Simulation summary

Q: What does LDA give for substitutional Mg on the Mn site in tetragonal Mn$_{2}$VNb (space group P4/mmm, tetragonal) (Mg doping level: 25%)?
A: The density of states within about 0.4 eV of the Fermi level is 0.840 states/eV per atom.

Q: What does v2-sregTM give for 1T-TaS$_{2}$ (remark: doubtful: the cell's symmetry or starting geometry may have kept it from a lower structure)?
A: The density of states within about 0.4 eV of the Fermi level is 0.469 states/eV per atom.

Task: estimate the vdW-DF3-opt1 result for a neutral Al antisite on the Ni site (next to 8 Al, 1 Ni and 5 Rh) in tetragonal Al$_{2}$NiRh (space group P4/mmm, tetragonal) (supercell size: 24 atoms) (remark: doubtful: the average over energy may be far from the value at the Fermi level itself, and can even change the other way).
Answer: density of states within about 0.4 eV of the Fermi level 0.463 states/eV per atom

Q: What does LDA give for substitutional Ag on the Mg site in trigonal Cu$_{2}$MgSrSi$_{2}$ (space group P-3m1, trigonal) (1-in-4 replacement)?
A: The density of states within about 0.4 eV of the Fermi level is 0.392 states/eV per atom.

Task: estimate the PBEsol result for tetragonal Al$_{2}$Ti (space group I4/mmm, tetragonal).
Answer: density of states within about 0.4 eV of the Fermi level 0.635 states/eV per atom

Task: estimate the HSE06 result for orthorhombic Cu$_{3}$Y$_{2}$Si (space group Pmm2, orthorhombic).
Answer: density of states within about 0.4 eV of the Fermi level 0.451 states/eV per atom

Q: What does HSE06 give for substitutional Au on the Cu site (next to 4 Ag, 4 Ni and 4 Sn) in monoclinic Sn$_{4}$Cu$_{2}$Ag$_{7}$Ni$_{3}$ (space group Pm, monoclinic) (1-in-4 replacement)?
A: The density of states within about 0.4 eV of the Fermi level is 0.313 states/eV per atom.

Task: estimate the LDA result for Hf7TiC8 (space group C2/m).
Answer: density of states within about 0.4 eV of the Fermi level 0.148 states/eV per atom

Q: What does PBEsol give for substitutional Au in rhombohedral Sb (Au doping level: 6.25%)?
A: The density of states within about 0.4 eV of the Fermi level is 0.464 states/eV per atom.

Q: What does mBEEF give for a neutral Y monovacancy (site 2 of 3) in tetragonal AgY$_{5}$Mg$_{4}$ (space group P4/mmm, tetragonal) (supercell size: 40 atoms)?
A: The density of states within about 0.4 eV of the Fermi level is 0.913 states/eV per atom.

Q: What does HSE06 give for a neutral Nb-on-Ta antisite in TaNb3C2 (space group Pmn21) (24-atom cell)?
A: The density of states within about 0.4 eV of the Fermi level is 0.209 states/eV per atom.

Task: estimate the HSE06 result for trigonal ZnCaGe (space group P31m, trigonal).
Answer: density of states within about 0.4 eV of the Fermi level 0.090 states/eV per atom

Q: What does HSE12 give for CaPd12Sn3 (space group P4/mmm)?
A: The density of states within about 0.4 eV of the Fermi level is 0.227 states/eV per atom.

Task: estimate the PBEsol result for a neutral Sn interstitial in Ba2Mg4Sn3Sb (space group P-4m2) (40-atom cell) (remark: doubtful).
Answer: density of states within about 0.4 eV of the Fermi level 0.238 states/eV per atom

Task: estimate the GFN1-xTB (tight binding) result for 1T-NbS$_{2}$ (remark: doubtful: it relaxed to a cell whose proportions differ from the given one's by over 8%).
Answer: density of states within about 0.4 eV of the Fermi level 0.932 states/eV per atom

Q: What does HSE03 give for Se substituting for B in YNi3AuB (space group P-31m) (1 in 6)?
A: The density of states within about 0.4 eV of the Fermi level is 0.368 states/eV per atom.

Q: What does PBEsol give for triclinic GeSi$_{3}$C$_{3}$Sn (space group P1, triclinic)?
A: The density of states within about 0.4 eV of the Fermi level is 0.175 states/eV per atom.

Task: estimate the OFR2 result for substitutional S on the O site (next to 2 As and 1 Ru) in tetragonal RuAsO$_{4}$ (space group I4$_{1}$md, tetragonal) (1-in-16 replacement).
Answer: density of states within about 0.4 eV of the Fermi level 0.387 states/eV per atom

Task: estimate the PBEsol result for tetragonal Ni$_{3}$Hf$_{4}$P$_{8}$ (space group P-4m2, tetragonal).
Answer: density of states within about 0.4 eV of the Fermi level 0.398 states/eV per atom, shear modulus (Hill average) 84.62 GPa, Young's modulus (Hill average) 217.2 GPa, elastic constant C11 266.4 GPa, elastic constant C12 109.2 GPa and elastic constant C13 127.4 GPa

Q: What does r2SCAN+rVV10 give for W substituting for Ti (site 2 of 2) in Ti3CrN4 (space group Pmmm) (1 in 12)?
A: The density of states within about 0.4 eV of the Fermi level is 0.399 states/eV per atom, the spin polarisation near the Fermi level is 8.25 % and the largest spin moment on one atom is 2.397 μB.

Q: What does r2SCAN+SOC give for substitutional Nb on the Ta site in tetragonal Ta$_{2}$Ba$_{3}$O$_{7}$ (space group I4/mmm, tetragonal) (1-in-4 replacement)?
A: The density of states within about 0.4 eV of the Fermi level is 0.254 states/eV per atom.

Task: estimate the MS-PBEl result for Cd substituting for Au in Nb3Au (space group P4/mmm) (1 in 8).
Answer: density of states within about 0.4 eV of the Fermi level 0.875 states/eV per atom

Task: estimate the r2SCAN result for a neutral Nb monovacancy (next to 4 C) in trigonal AlNb$_{3}$C$_{2}$N$_{2}$ (space group P3m1, trigonal) (supercell size: 32 atoms).
Answer: density of states within about 0.4 eV of the Fermi level 0.395 states/eV per atom

Q: What does vdW-DF-C09 give for the neutral Ti self-interstitial in cubic Ti$_{4}$P$_{3}$ (space group I-43d, cubic) (supercell size: 28 atoms)?
A: The density of states within about 0.4 eV of the Fermi level is 0.669 states/eV per atom.